First-principles data

Task: estimate the PBE0-D3(BJ)//ωB97X-D3(BJ) result for the isolated-molecule (gas-phase) reaction Hf(N(CH$_{3}$)$_{2}$)4 + HI → Hf(N(CH$_{3}$)$_{2}$)3I + HN(CH$_{3}$)$_{2}$ (remark: the same calculation in ωB97M-V missed its lab check on transition metals' reaction enthalpies).
Answer: reaction enthalpy at 298 K -114.9 kJ/mol

Task: estimate the r2SCAN-D4//ωB97X-D3(BJ) result for the gas-phase protolysis Pt(MeCp)(CH3)(OH)2 + H2O → Pt(MeCp)(OH)3 + CH4 (remark: the same calculation in ωB97M-V missed its lab check on transition metals' reaction enthalpies).
Answer: reaction enthalpy at 298 K 12.1 kJ/mol

Task: estimate the ωB97M-V//ωB97X-D3(BJ) result for the protolytic elimination of HCl from SnClF + HF to form SnF$_{2}$ in the gas phase.
Answer: reaction enthalpy at 298 K 15.8 kJ/mol, Gibbs energy of reaction at 100 °C and 1 bar 17.3 kJ/mol, Gibbs energy of reaction at 200 °C and 1 bar 17.8 kJ/mol, Gibbs energy of reaction at 300 °C and 1 bar 18.2 kJ/mol and Gibbs energy of reaction at 400 °C and 1 bar 18.7 kJ/mol

Task: estimate the PBE0-D3(BJ)//ωB97X-D3(BJ) result for the gas-phase insertion Mo((CH3)3CN)2Cl2 + SiF2 → Mo((CH3)3CN)2(SiClF2)Cl (remark: the same calculation in ωB97M-V missed its lab check on transition metals' reaction enthalpies).
Answer: reaction enthalpy at 298 K -163.5 kJ/mol